DFT results

crystal  space group  system  theory  remark  result
orthorhombic CaAu2  Imma, no. 74  -  HISS  -  calculated band gap 0.00 eV
hexagonal YSH  P63/mmc, no. 194  biaxial ε∥ = +2%, (11-20) plane  HSE06  -  lowest optical phonon at the zone centre (negative if imaginary) 115.3 cm⁻¹
cubic cobalt mononitride  F-43m, no. 216  uniaxial strain ∥ [110]: -1.5%  LDA  -  density of states within about 0.2 eV of the Fermi level 0.687 states/eV per atom; mean Fermi velocity 5.115 10⁵ m/s; energy relative to the unstrained cell 1.154 meV/atom; uniaxial stress, positive in tension -2.687 GPa
trigonal Zr2NbVN4  P3m1, no. 156  -  PBEsol  doubtful: the average over energy may be far from the value at the Fermi level itself, and can even change the other way  density of states within about 0.2 eV of the Fermi level 0.422 states/eV per atom
cubic LiTeF6  Fm-3m, no. 225  -  SevenNet-0 (machine-learned potential)  -  bulk modulus 34 GPa
cubic W6PtGa  Pm-3, no. 200  -  r2SCAN  -  calculated band gap 0.00 eV
cubic CaV2O4  Fd-3m, no. 227  -  r2SCAN  -  formation energy -2.76 eV per atom
trigonal Zr5WC3  P3m1, no. 156  -  r2SCAN  doubtful  density of states within about 0.2 eV of the Fermi level 0.727 states/eV per atom